Formula	Space group	System	Method	Valence band maximum below the vacuum level [eV]
Cd2Hg2ZnS5	I-4m2	(100) surface, 8.1 Å film	r2SCAN meta-GGA	5.95
SrS₃	-	slab cut parallel to the (100) plane, about 13 Å thick	r2SCAN meta-GGA	5.50